First-principles data

Ca₆Se₅S [C2/m], (101̄)-oriented surface, Ca₆Se₅S-terminated, with Ca₆Se₅S beneath / r2SCAN+rVV10 / half the trace of the surface stress tensor (tensile positive): 1.0 N/m
BaP₈ [P1̄], (001)-oriented surface, P-terminated, with P and BaP beneath / r²SCAN / half the trace of the surface stress tensor (tensile positive): 0.8 N/m
Sc₄TeSe [P2₁/m], (101̄)-oriented surface, Te-terminated, with Sc beneath / r²SCAN / half the trace of the surface stress tensor (tensile positive): 1.2 N/m
BiNiTeO₆ [P3̄1c], (0001)-oriented surface, terminated by a half-occupied layer of Bi, with 3 O beneath / r²SCAN / half the trace of the surface stress tensor (tensile positive): -0.2 N/m
mercury hydroxyfluoride [P2₁2₁2₁], (100)-oriented surface, terminated by a half-occupied layer of Hg, with H beneath / r²SCAN / half the trace of the surface stress tensor (tensile positive): 0.1 N/m
Ti3O [P312], (0001) surface, ending in half a plane of O over 3 Ti / r²SCAN / half the trace of the surface stress tensor (tensile positive): 0.6 N/m
molybdenum hemicarbide [Pnnm], (010)-oriented surface, Mo-terminated, with C beneath / r²SCAN / half the trace of the surface stress tensor (tensile positive): 2.4 N/m
Y₃AlC₃ [Pmma], (210)-oriented surface, Y₃AlC₃-terminated, with Y₃AlC₃ beneath / r2SCAN+rVV10 / half the trace of the surface stress tensor (tensile positive): 1.0 N/m
Mn₂Ir [Cmcm], (010)-oriented surface, Mn-terminated, with Ir beneath / r²SCAN / half the trace of the surface stress tensor (tensile positive): 2.3 N/m
Zr₃NbC₄ [R3̄m], (011̄2)-oriented surface, terminated by a half-occupied layer of C, with a half-occupied layer of Zr, a half-occupied layer of C and ZrNb beneath / r²SCAN / half the trace of the surface stress tensor (tensile positive): 0.1 N/m
CuV3O8 [P-1], (001) surface, ending in half a plane of Cu over O / r²SCAN / half the trace of the surface stress tensor (tensile positive): -0.6 N/m
rokühnite (FeCl₂·2H₂O), (110)-oriented surface, H-terminated, with ClO beneath / r2SCAN+U+rVV10 / half the trace of the surface stress tensor (tensile positive): 0.3 N/m
Ca₃Al₂P₄ [C2/c], (110)-oriented surface, AlP-terminated, with Ca beneath / r²SCAN / half the trace of the surface stress tensor (tensile positive): 0.9 N/m
GeSiTe₃ [P3̄1m], (101̄0)-oriented surface, terminated by 2 Te, with Ge beneath / r2SCAN+rVV10 / half the trace of the surface stress tensor (tensile positive): 0.3 N/m
Cu₂MgGeSe₄ [I4̄2m], (101)-oriented surface, terminated by a half-occupied layer of Mg, with Se beneath / r²SCAN / half the trace of the surface stress tensor (tensile positive): 0.3 N/m
Ag₂PdF₄ [I4/mmm], (101)-oriented surface, AgF₂-terminated, with Pd beneath / r²SCAN / half the trace of the surface stress tensor (tensile positive): 0.4 N/m
GeAsTe₂ [Pmmm], (111)-oriented surface, terminated by a half-occupied layer of GeTe, with AsTe beneath / r2SCAN+rVV10 / half the trace of the surface stress tensor (tensile positive): -0.4 N/m
La5Rh2 [C2/c], (001) surface, ending in LaRh over La / r²SCAN / half the trace of the surface stress tensor (tensile positive): 0.7 N/m
ZrTi₃N₄ [Pm3̄m], (110)-oriented surface, terminated by a half-occupied layer of Ti₂N₂, with ZrTiN₂ beneath / r²SCAN / half the trace of the surface stress tensor (tensile positive): 2.4 N/m
CaYPd4In2 [P-6m2], (0001) surface, ending in half a plane of Ca over Pd / r²SCAN / half the trace of the surface stress tensor (tensile positive): 0.4 N/m
SrCu₂O₃ [Cmmm], (001)-oriented surface, terminated by a half-occupied layer of Sr, with Cu₂O₃ beneath / r²SCAN / half the trace of the surface stress tensor (tensile positive): -0.3 N/m
PbBiO(AsO₄) [C2/m], (111̄)-oriented surface, Pb-terminated, with O beneath / r²SCAN / half the trace of the surface stress tensor (tensile positive): 1.3 N/m
Ba2Bi [I4/mmm], (001) surface, ending in Ba over Bi / r2SCAN+rVV10 / half the trace of the surface stress tensor (tensile positive): 0.7 N/m
dititanium trisulfide [R3̄], (112̄3)-oriented surface, terminated by a half-occupied layer of Ti, with 3 S beneath / r²SCAN / half the trace of the surface stress tensor (tensile positive): 0.3 N/m